(110)-oriented GaMn2Ge surface (space group I4mm), 3.8 Å film by HSE06 → total magnetic moment per atom 1.9 μ_B/atom
L10 CoNi (space group P4/mmm) by LDA → total magnetic moment per atom 1.1 μ_B/atom; vs observed: Co0.5Ni0.5 (alloy, fcc, Fm-3m): saturation moment per atom 1.173 μB (298 K)
Co2AgCu (space group I4/mmm), (100) surface, 8.9 Å film by r2SCAN → total magnetic moment per atom 1.0 μ_B/atom
Ga5FeRu4 (space group P4/mmm) by HSEsol → total magnetic moment per atom 0.3 μ_B/atom
U2N2ICl (space group P4mm) by HSE06 → total magnetic moment per atom 0.7 μ_B/atom
(101)-oriented BiTb2O2 surface (space group I4/mmm), 3.7 Å film by PBEsol → total magnetic moment per atom 2.4 μ_B/atom
(100)-oriented AgV2O6 surface (space group P-1), 3.5 Å film by r2SCAN (remark: doubtful) → total magnetic moment per atom 0.1 μ_B/atom
NiSeO3 (nickel selenite) (space group Pnma), (100) surface, 5.8 Å film by HSE06 (remark: not the ground state) → total magnetic moment per atom 0.4 μ_B/atom